tin atom replacing germanium at site 4 (atomic plane 3, 4 Si in the first coordination shell) in sample 2 of the junction between Si₀.₅Ge₀.₅ and amorphous Ni₀.₅₀(Si,Ge)0.50 / r2SCAN (VASP, unrelaxed, spin orbit: False) / dopant segregation energy referenced to the bulk: -0.17 eV / ΔSBH for electrons: 0.001 eV
S_Ge on the film side of the a-Ti₀.₅₀(Si,Ge)0.50/Si₀.₅Ge₀.₅ contact (wide sample 3, site 3, neighbors: 4 Ti + 3 Si) / r2SCAN (VASP, unrelaxed, k points: 3) / dopant segregation energy referenced to the bulk: -1.51 eV / ΔSBH for electrons: -0.021 eV
substitutional Sn on Si site 1 of plane 2, with 4 Si nearest neighbors, in sample 2 of an amorphous Mo₀.₃₃Si₀.₆₇ contact to Si / HSE06 (our DFT code, unrelaxed, k points: 2, spin orbit: False) / dopant segregation energy referenced to the bulk: -0.07 eV / ΔSBH for electrons: -0.02 eV
Ga for Si in plane 3 (site 1, with 4 Si as neighbours) at a contact of amorphous Ti0.50Si0.50 on Si, sample 2 / r2SCAN (our DFT code, on VASP's structure) / dopant segregation energy referenced to the bulk: -1.02 eV / ΔSBH for electrons: 0.225 eV
In for Si in plane 3 (site 2, with 4 Si as neighbours) at a contact of amorphous Ti0.33Si0.67 on Si, sample 4 / HSE06 with spin–orbit coupling / dopant segregation energy referenced to the bulk: -0.35 eV / ΔSBH for electrons: 0.463 eV
Se_Ge at the a-Ti₀.₅₀(Si,Ge)0.50/Si₀.₅Ge₀.₅ contact (plane 4, site 5, 2 Ge + 2 Si neighbours, wide sample 4) / HSE06 with spin–orbit coupling / dopant segregation energy referenced to the bulk: -1.38 eV / ΔSBH for electrons: -0.230 eV
substitutional B on Si site 2 of plane 4, with 4 Si nearest neighbors, in sample 20 of an amorphous Ti₀.₅₀Si₀.₅₀ contact to Si / HSE06 with spin–orbit coupling / dopant segregation energy referenced to the bulk: -0.37 eV / ΔSBH for electrons: 1.011 eV
sample 2 of the Si₀.₅Ge₀.₅/amorphous Ti₀.₃₃(Si,Ge)0.67 junction with Si replaced by In at site 2 of plane 1 (neighbour shell of 1 Ti, 2 Ge and 2 Si) / HSE06 (VASP, unrelaxed, k points: 2) / dopant segregation energy referenced to the bulk: -0.59 eV / ΔSBH for electrons: 0.206 eV
phosphorus interstitial at site 1 (1 Ti, 2 Ge and 4 Si neighbours) in an amorphous Ti₀.₅₀(Si,Ge)0.50 contact layer on Si₀.₅Ge₀.₅ (sample 14) / HSE06 (VASP, unrelaxed, k points: 2) / dopant segregation energy referenced to the bulk: 2.28 eV / ΔSBH for electrons: 0.095 eV
sulfur dopant replacing germanium at film site 7, next to 4 Ti and 1 Ge atoms, in sample 2 of an amorphous Ti₀.₅₀Ge₀.₅₀ contact to germanium / r2SCAN (VASP, relaxed) / dopant segregation energy referenced to the bulk: -3.19 eV / ΔSBH for electrons: -0.014 eV / volume change on adding the dopant: -1.46 Å3
substitutional P on Si site 1 of plane 4, with 4 Si nearest neighbors, in sample 3 of an amorphous Hf₀.₅₀Si₀.₅₀ contact to Si / HSE06 with spin–orbit coupling / dopant segregation energy referenced to the bulk: -0.4 eV / ΔSBH for electrons: -0.396 eV
gallium substituted for silicon at site 3 (next to 2 Ge and 2 Si) in atomic plane 2 of wide sample 6 of an amorphous Ti₀.₅₀(Si,Ge)0.50 contact on Si₀.₅Ge₀.₅ / r2SCAN (our DFT code, unrelaxed) / dopant segregation energy referenced to the bulk: -0.2 eV / ΔSBH for electrons: 0.209 eV
C for Si in the film (site 12, with 8 Ti and 1 Si as neighbours) at a contact of amorphous Ti0.50Si0.50 on Si, sample 18 / r2SCAN (our DFT code, on VASP's structure) / dopant segregation energy referenced to the bulk: 0.49 eV / ΔSBH for electrons: -0.008 eV
a-Ti₀.₆₂(Si,Ge)0.38/Si₀.₅Ge₀.₅ (contact sample 2, dopant: Al on Ge, plane 4, site 4, NN: 2 Ge, 2 Si) / r2SCAN (our DFT code, on VASP's structure) / dopant segregation energy referenced to the bulk: -0.28 eV / ΔSBH for electrons: 0.532 eV
substitutional phosphorus impurity at the a-Ni₀.₅₀(Si,Ge)0.50-on-Si₀.₅Ge₀.₅ contact (sample 4, atomic plane 2, Si site 1, first shell of 3 Ge and 1 Si) / HSE06 with spin–orbit coupling / dopant segregation energy referenced to the bulk: -1.21 eV / ΔSBH for electrons: -0.358 eV
substitutional boron impurity at the a-Ti₀.₆₂(Si,Ge)0.38-on-Si₀.₅Ge₀.₅ contact (sample 1, atomic plane 3, Si site 1, first shell of 2 Ge and 2 Si) / HSE06 with spin–orbit coupling / dopant segregation energy referenced to the bulk: -0.33 eV / ΔSBH for electrons: 0.471 eV
As_Si defect coordinated to 1 Ti and 4 Si at site 4 in plane 2 of Si/a-Ti₀.₃₃Si₀.₆₇ junction sample 2 / HSE06 with spin–orbit coupling / dopant segregation energy referenced to the bulk: -0.75 eV / ΔSBH for electrons: -0.213 eV
S for Si in plane 3 (site 2, with 4 Si as neighbours) at a contact of amorphous Ti0.50Si0.50 on Si, sample 21 / r2SCAN (VASP, relaxed, k points: 4) / dopant segregation energy referenced to the bulk: -1.47 eV / ΔSBH for electrons: -0.559 eV / volume change on adding the dopant: 0.0951 Å3
substitutional P on Si site 4 of plane 3, with 4 Si nearest neighbors, in sample 14 of an amorphous Ti₀.₅₀Si₀.₅₀ contact to Si / HSE06 with spin–orbit coupling / dopant segregation energy referenced to the bulk: -0.91 eV / ΔSBH for electrons: -0.110 eV
substitutional Al on Si site 1 of plane 3, with 4 Si nearest neighbors, in sample 14 of an amorphous Ti₀.₅₀Si₀.₅₀ contact to Si / HSE06 with spin–orbit coupling (remark: the film changed) / dopant segregation energy referenced to the bulk: -1.52 eV / ΔSBH for electrons: 0.449 eV
a-Ti₀.₅₀(Si,Ge)0.50/Si₀.₅Ge₀.₅ (contact sample 1, dopant: C on Ge, plane 4, site 3, NN: 2 Ge, 2 Si) / HSE06 with spin–orbit coupling / dopant segregation energy referenced to the bulk: 0.08 eV / ΔSBH for electrons: 0.061 eV
Sn for Si in plane 4 (site 1, with 4 Si as neighbours) at a contact of amorphous Hf0.50Si0.50 on Si, sample 2 / HSE06 with spin–orbit coupling / dopant segregation energy referenced to the bulk: 0.1 eV / ΔSBH for electrons: 0.072 eV
sample 2 of the Si₀.₅Ge₀.₅/amorphous Ti₀.₆₂(Si,Ge)0.38 junction with Si replaced by As at site 3 of plane 2 (neighbour shell of 1 Ti, 2 Ge and 2 Si) / r2SCAN (our DFT code, on VASP's structure, k points: 4) / dopant segregation energy referenced to the bulk: -0.84 eV / ΔSBH for electrons: -0.100 eV
Sb for Si in plane 3 (site 1, with 4 Si as neighbours) at a contact of amorphous Ti0.50Si0.50 on Si, sample 17 / r2SCAN (VASP, unrelaxed, cells: 4, spin orbit: False) / dopant segregation energy referenced to the bulk: -0.34 eV / ΔSBH for electrons: -0.512 eV
Sn_Si defect coordinated to 2 Ti and 5 Si at site 1 in plane 1 of Si/a-Ti₀.₆₂Si₀.₃₈ junction sample 2 / HSE06 (VASP, unrelaxed, k points: 2, spin orbit: False) / dopant segregation energy referenced to the bulk: 0.34 eV / ΔSBH for electrons: -0.025 eV
interstitial B in the amorphous film of an a-Ti₀.₅₀Ge₀.₅₀/Ge contact (site 1, 3 Ti and 5 Ge neighbors, sample 2) / HSE06 (VASP, unrelaxed, k points: 2) / dopant segregation energy referenced to the bulk: -0.93 eV / ΔSBH for electrons: -0.100 eV
substitutional Se on Si site 1 of plane 1, with 4 Si nearest neighbors, in sample 20 of an amorphous Ti₀.₅₀Si₀.₅₀ contact to Si / HSE06 with spin–orbit coupling / dopant segregation energy referenced to the bulk: -1.15 eV / ΔSBH for electrons: -0.400 eV